Computed values

Crystal, Space group, System, Theory, Remark, Result
IrCo5Ni, "I4mm, no. 107", "(100) facet, 5.1 Å film", DFT-PBEsol, "doubtful: the cells may differ in a second way, such as a distortion that only some of them made, so their differences needn't come from the stated change", electron work function 4.7 eV
PtS, P42/m, "Ag substituting for Pt (site 2 of 3), 1 in 16", DFT-r2SCAN, -, substitution energy 1.0 eV
V2Co3Ni, "C2, no. 5", -, MACE-MPA-0 (machine-learned potential), -, transverse acoustic velocity vT in polycrystalline form 3.047 km/s; Debye temperature from elastic constants 453.3 K
Pb4GeTe5, "R-3m, no. 166", "(11-20) facet, 8.9 Å film", HLE16, -, IP 5.8 eV
cation-ordered wurtzite Zn3WN4, -, "Au_Zn (site 2 of 2), 1 in 12", DFT-PBEsol, -, net spin magnetic moment per cell 0.998 μ_B; maximum atom-resolved spin moment 0.221 μ_B
Ca3Zn2Ge4, C2/m, "(010) surface, 4.2 Å film", optB88-vdW, -, electron work function 3.4 eV
ZrTe2, "C2/m, no. 12", "Br_Te, 1 in 24", HISS, -, density of states within about 0.4 eV of the Fermi energy 0.195 states/eV per atom
TaRh3, -, "slab cut parallel to the (111) plane, about 11 Å thick", vdW-DF3-opt2, -, electron work function 5.2 eV
Ti3Pt, "Pm-3n, no. 223", "Ca_Pt, 1 in 8", SevenNet-0 (machine-learned potential), -, substitution energy 5.5 eV
La2InGe, "Amm2, no. 38", "(010) facet, 9.2 Å film", r²SCAN+D3(BJ)-ATM, -, density of states within about 0.2 eV of the Fermi energy 1.025 states/eV per atom
TiRu5Si4, P4/mmm, "(101) surface, 8.6 Å film", r²SCAN+D3(BJ)-ATM, doubtful: it includes the strain energy of another functional's geometry, surface energy per unit area 3.0 J/m2
Hf3S2SeTe3, "R3, no. 146", "two-dimensional (2D) nanosheet, 4 layers", r²SCAN+D3(BJ), -, EA 4.7 eV
MgY3N, Pm-3m, -, DFT-r2SCAN, -, density of states within about 0.4 eV of the Fermi energy 0.794 states/eV per atom
BaSrRhO3, "C2/m, no. 12", "(100) facet, 13.0 Å film", DFT-PBEsol, -, electron work function 2.2 eV
Ca4Mg, I4/m, "neutral Ca vacancy, 25-atom cell, Ca-rich", DFT-HSE06, doubtful: it includes the strain energy of another functional's geometry, formation energy E_f 1.0 eV
Ca2Hf3ZrIr4, "C222, no. 21", -, DFT (LDA), -, density of states within about 0.4 eV of the Fermi energy 0.596 states/eV per atom; alloy formation enthalpy from the I4/mmm parent compounds CaHf2Ir2 and CaZr2Ir2 0.800 meV per atom
Mg2Ga, P-62m, "Al substituting for Mg (next to 6 Ga and 6 Mg), 1 in 24", r²SCAN-L, -, density of states within about 0.4 eV of the Fermi energy 0.413 states/eV per atom
Zr2Ti2Se5Te3, "P1, no. 1", -, HSE06+D3(BJ), -, density of states within about 0.4 eV of the Fermi energy 0.199 states/eV per atom
SrAg4, "I4/mmm, no. 139", -, DFT-HSE06, -, calculated energy gap 0.0 eV
Pt3Ag2, "I4/mmm, no. 139", -, DFT-PBEsol, -, formation energy 0.0 eV/atom
Ag4Hg2SiGeS6Te2, "Pm, no. 6", -, DFT-HSE06, -, formation energy -0.3 eV/atom
Y6Cu6In2Ge, "C2/m, no. 12", -, DFT-PBEsol, -, formation energy -0.4 eV/atom
RhAgF6, R-3, "Au substituting for Ag, 1 in 4", DFT-PBEsol, -, substitution energy 1.3 eV
Ti8Ir2Ga, "C2/m, no. 12", -, DFT-r2SCAN, -, shortest interatomic contact 2.587 Å